DFT results

We ran r2SCAN+D3(BJ) on SnTaTe4 (P2/m) (remark: doubtful: it includes the strain energy of another functional's geometry) and found that its formation enthalpy is -0.26 eV/atom.
We ran rVV10 on GeSc3SbS7 (P3m1) and found that its electron band mass is 1.43 mₑ.
When a two-dimensional crystal of SnZrTe4 is calculated with HSE06 (remark: doubtful: this k-mesh is coarse for a metal), the E_vac − E_F is 5.37 eV.
When 1T-PtSe2 is calculated with r2SCAN (remark: doubtful), the electronic density of states near the Fermi level (within about 0.2 eV) is 0.191 states/eV per atom and the mean Fermi velocity ⟨v_F⟩ is 4.265 10⁵ m/s.